{"compound": "tetragonal In₄CuZr₅", "space_group": "P4/mmm", "method": "r²SCAN", "modulus of rigidity (G) [GPa]": 50.8, "Young's modulus of elasticity [GPa]": 131, "ν": 0.29, "volumetric mass density [g/cm^3]": 7.76, "bulk modulus (K) [GPa]": 104, "AU": 0.49}
{"compound": "Pt3Al", "space_group": "Pm-3m", "method": "r²SCAN", "modulus of rigidity (G) [GPa]": 101, "Young's modulus of elasticity [GPa]": 266, "ν": 0.32, "volumetric mass density [g/cm^3]": 17.3, "bulk modulus (K) [GPa]": 248, "AU": 0.26, "measured": "Pt3Al (phase not stated): density = 17.453 g/cm³ (X-ray)"}
{"compound": "rhombohedral Zn₁₅Pt₂La₂", "space_group": "R3̄m", "method": "r²SCAN", "modulus of rigidity (G) [GPa]": 45.6, "Young's modulus of elasticity [GPa]": 118, "ν": 0.29, "volumetric mass density [g/cm^3]": 8.81, "bulk modulus (K) [GPa]": 94.6, "AU": 0.15}
{"compound": "Ti2Be17", "space_group": "R-3m", "method": "r²SCAN", "modulus of rigidity (G) [GPa]": 157, "Young's modulus of elasticity [GPa]": 337, "ν": 0.07, "volumetric mass density [g/cm^3]": 2.48, "bulk modulus (K) [GPa]": 131, "AU": 0.01, "measured": "density = 2.46 g/cm³ (rhombohedral, X-ray density)"}
{"compound": "V2Rh3In", "space_group": "P4/mmm", "method": "r²SCAN", "modulus of rigidity (G) [GPa]": 91.8, "Young's modulus of elasticity [GPa]": 240, "ν": 0.30, "volumetric mass density [g/cm^3]": 9.96, "bulk modulus (K) [GPa]": 204, "AU": 0.50}
{"compound": "tetragonal Sc₂La₂Si₂N", "space_group": "I4/mmm", "method": "r²SCAN", "modulus of rigidity (G) [GPa]": 58.3, "Young's modulus of elasticity [GPa]": 142, "ν": 0.22, "volumetric mass density [g/cm^3]": 4.74, "bulk modulus (K) [GPa]": 83.3, "AU": 0.52}
{"compound": "rhombohedral Zn₃PdMg₂", "space_group": "R3̄m", "method": "r²SCAN", "modulus of rigidity (G) [GPa]": 56.8, "Young's modulus of elasticity [GPa]": 142, "ν": 0.25, "volumetric mass density [g/cm^3]": 6.09, "bulk modulus (K) [GPa]": 93.0, "AU": 0.21}
{"compound": "NbZnGaAl", "space_group": "I-4m2", "method": "r²SCAN", "modulus of rigidity (G) [GPa]": 83.6, "Young's modulus of elasticity [GPa]": 207, "ν": 0.24, "volumetric mass density [g/cm^3]": 6.76, "bulk modulus (K) [GPa]": 133, "AU": 2.1}
{"compound": "tetragonal Ag₄YCa₃", "space_group": "P4/mmm", "method": "r²SCAN", "modulus of rigidity (G) [GPa]": 17.6, "Young's modulus of elasticity [GPa]": 46.6, "ν": 0.33, "volumetric mass density [g/cm^3]": 5.37, "bulk modulus (K) [GPa]": 45.3, "AU": 0.18}
{"compound": "tetragonal Sn₂HgMgP₄", "space_group": "I4̄", "method": "r2SCAN+rVV10", "modulus of rigidity (G) [GPa]": 30.1, "Young's modulus of elasticity [GPa]": 78.5, "ν": 0.30, "volumetric mass density [g/cm^3]": 4.88, "bulk modulus (K) [GPa]": 66.5, "AU": 0.79}
{"compound": "monoclinic FeBi₂F₈", "space_group": "C2/m", "method": "r2SCAN+U", "modulus of rigidity (G) [GPa]": 25.2, "Young's modulus of elasticity [GPa]": 67.2, "ν": 0.33, "volumetric mass density [g/cm^3]": 6.47, "bulk modulus (K) [GPa]": 61.3, "AU": 6.4}
{"compound": "rhombohedral Mo₂VC₂", "space_group": "R3̄m", "method": "r²SCAN", "modulus of rigidity (G) [GPa]": 127, "Young's modulus of elasticity [GPa]": 332, "ν": 0.31, "volumetric mass density [g/cm^3]": 8.04, "bulk modulus (K) [GPa]": 293, "AU": 0.74}
{"compound": "LiNbO3-type ZnPbO₃", "method": "r²SCAN", "modulus of rigidity (G) [GPa]": 57.6, "Young's modulus of elasticity [GPa]": 153, "ν": 0.33, "volumetric mass density [g/cm^3]": 8.72, "bulk modulus (K) [GPa]": 146, "AU": 0.15}
{"compound": "trigonal Fe₂O₇C₂", "space_group": "P321", "method": "r2SCAN+U", "modulus of rigidity (G) [GPa]": 5.9, "Young's modulus of elasticity [GPa]": 15.0, "ν": 0.27, "volumetric mass density [g/cm^3]": 2.09, "bulk modulus (K) [GPa]": 7.3, "AU": 4.9}
{"compound": "monoclinic molybdic oxide", "space_group": "Pc", "method": "r2SCAN+rVV10", "modulus of rigidity (G) [GPa]": 32.8, "Young's modulus of elasticity [GPa]": 78.0, "ν": 0.19, "volumetric mass density [g/cm^3]": 4.62, "bulk modulus (K) [GPa]": 39.9, "AU": 1.4, "measured": "MoO3 (orthorhombic, Pnma): density = 4.71 g/cm³"}
{"compound": "tetragonal Mg₃Ba₅", "space_group": "P4/mmm", "method": "r²SCAN", "modulus of rigidity (G) [GPa]": 9.0, "Young's modulus of elasticity [GPa]": 21.8, "ν": 0.22, "volumetric mass density [g/cm^3]": 3.23, "bulk modulus (K) [GPa]": 12.7, "AU": 0.34}